Calculated properties

With PBEsol on rescaled r2SCAN geometries, we obtain for mode I cleavage on (111) in Ga2O3 [C2/m, #12] (β-Ga₂O₃ prototype, setting b < c < a, β = 104°, O/O terminations, atomic plane spacing of 1.16 Å at the cut) (remark: not checked against measurements; a lower structure may be missing) a relaxed work of separation W_sep in the 1×1 surface cell (both surfaces combined) of 2.79 J/m².

Calculations on cleavage along a (111) plane doped with Ag at Rh sites in Rh [Fm-3m, #225] (silver sheet concentration 4.0/nm², equivalent to 1 in every 4 primitive planar cells, neutral supercell, split at an interlayer distance of 2.19 Å) with PBEsol on rescaled r2SCAN geometries (remark: not checked against measurements; may be of another magnetic state) yield an energy per unit cross-sectional area to cleave into two relaxed surfaces of 4.24 J/m².

Calculations on mode I cleavage on (11-20) in ZrB2 [P6/mmm, #191] (AlB2 structure, stepped cut, in-plane cell dimensions 5.49 Å × 7.10 Å) with r2SCAN+rVV10 on r2SCAN geometries (remark: not checked against measurements) yield a relaxed work of separation W_sep for the lowest-energy structure found with r2SCAN (both surfaces combined) of 7.21 J/m².

With HSE06 on r2SCAN geometries, we obtain for mode I cleavage on (110) in SrF2 [Fm-3m, #225] (fluorite structure, cleaved between atomic layers 2.05 Å apart, both surfaces terminated by Sr and F) (remark: not checked against measurements) a relaxed work of separation W_sep in the 1×1 surface cell (both surfaces combined) of 1.137 J/m².